Simulation summary

A Ga atom (bonded to 3 O at 1.85 to 1.94 Å and 2 Zn at 2.74 to 2.79 Å; 1.6 Å from the defect's centre; 2.8 Å into the amorphous InGaZnO4 from the interface) at an O vacancy (charge 0; 2.2 Å into the amorphous InGaZnO4 from the interface) in a stack of amorphous SiO2 film on amorphous InGaZnO4 was studied in HSE (remark: one small model of the interface), where its IAO partial charge on Ga in the ground state equals 0.40 e.